DFT results

Calculations on La2Cu2O5 (Pbam) with DFT-PBE yield a net magnetic moment of 0.0 μB per atom. Calculations on Ag2WBr6 (C2/m, #12) with r2SCAN+rVV10 (remark: the magnetic order is undecided) yield a net magnetic moment of 0.2 μB per atom. Calculations on EuMgGa (Pnma, #62) with DFT (r2SCAN) yield a net magnetic moment of 0.0 μB per atom. With r2SCAN+rVV10, we obtain for CsRb2Au3Bi2 (P63/mmc) a net magnetic moment of 0.0 μB per atom. With DFT-PBE, we obtain for Nb6RhSn (F4_132, #210) a net magnetic moment of 0.0 μB per atom. With DFT (r2SCAN), we obtain for BiCdO2Cl (P2_1/m, #11) a net magnetic moment of 0.0 μB per atom. With r2SCAN+rVV10, we obtain for BiAuS2 (P3_121, #152) a net magnetic moment of 0.0 μB per atom. Calculations on Pb3(CO3)2F2 (C2) with r2SCAN+rVV10 yield a net magnetic moment of 0.0 μB per atom. With DFT (r2SCAN), we obtain for SrSO4 (P21/c) a net magnetic moment of 0.0 μB per atom. With DFT-PBE, we obtain for U4Si3 (C2/m) a net magnetic moment of 0.0 μB per atom. With DFT (r2SCAN), we obtain for SrGaGe (P-6m2, #187) a net magnetic moment of 0.0 μB per atom. Calculations on La2CrVO6 (P21/c) with hybrid DFT (HSE06) yield a net magnetic moment of 0.0 μB per atom. With r2SCAN+U, we obtain for MgFe4MoO8 (C2/m, #12) a net magnetic moment of 0.0 μB per atom. With DFT (r2SCAN), we obtain for ZrCu2 (P6/mmm, #191) a net magnetic moment of 0.0 μB per atom. With DFT-PBE, we obtain for SmRu2SiP (I4mm, #107) (remark: 4f moments left out) a net magnetic moment of 0.0 μB per atom. Calculations on ordered K1.5Na0.5O (P-4m2, #115) with DFT (r2SCAN) yield a net magnetic moment of 0.0 μB per atom.